Computed values

TlPuO(AsO4) in C2/c by r2SCAN+U → width of the fully spin-polarized energy window below the VBM 0.56 eV, energy of the other spin channel's band edge above the conduction band minimum 1.45 eV
C₄H₈CoO₇ in P-1 by r2SCAN+U+rVV10 → width of the fully spin-polarized energy window below the VBM 0.15 eV, energy of the other spin channel's band edge above the conduction band minimum 0.09 eV